Simulation summary

Within PBE, the (100) facet of ZnSiO₃ [No. 12] (11.8 Å film) is found to have an ionization energy of 6.32 eV.

Within PBE, the (111) surface of diamond-cubic Ge [Fd-3m] (9.9 Å film, hydrogen-capped) is found to have an ionization energy of 4.41 eV.

Within PBE, the (010) facet of VTaO₅ [No. 11] (7.5 Å film) is found to have an ionization energy of 6.67 eV.

The (100) facet of Al₂SeS [No. 31] (5.6 Å film) was studied in r2SCAN, where its ionization energy equals 5.17 eV.

A 2D sheet of GeAsSe [No. 52] (2 layers) was studied in PBEsol+D3(BJ), where its ionization energy equals 5.36 eV.

Within HSE06@PBE, the (100) surface of YTaO4 [P21] (5.1 Å film) is found to have an ionization energy of 7.92 eV.

Within PBE+D3(BJ), a 2D sheet of GaIn₃Te₂Se₂ [No. 8] (1 layer) (remark: doubtful) is found to have an ionization energy of 5.61 eV.

Within LDA, the (010) surface of K2NaAlAs2 [Ibam] (7.6 Å film) is found to have an ionization energy of 2.18 eV.

In experiments on the (110) surface of GaAs (F-43m), the ionisation energy is 5.56 eV (single crystal, (110) face, cleaved surface, photoelectric yield). Within r2SCAN, the (110) facet of zinc-blende GaAs (6.0 Å film) is found to have an ionization energy of 5.26 eV.

A sheet of NiBr2 [R-3m] (2 layers) was studied in rVV10, where its ionization energy equals 6.15 eV.

The (100) facet of ZnCd₂S₂Se [No. 44] (8.1 Å film) was studied in PBE+D3(BJ), where its ionization energy equals 5.90 eV.

Within r2SCAN, the (110) facet of orthorhombic YbH₂ (7.4 Å film) (remark: 4f levels left out) is found to have an ionization energy of 4.87 eV.

The (10-10) facet of Sn₃SSe₂ [No. 164] (14.4 Å film) was studied in LAK, where its ionization energy equals 4.36 eV.

Within LDA, the (11-20) facet of Sr₂OS [No. 166] (5.9 Å film) is found to have an ionization energy of 3.49 eV.

Within PBEsol, the (11-20) surface of SnGeSSe [R3m] (6.0 Å film) is found to have an ionization energy of 4.44 eV.

The (10-10) surface of MgZnSe2 [P63mc] (7.1 Å film) was studied in PBEsol, where its ionization energy equals 5.91 eV.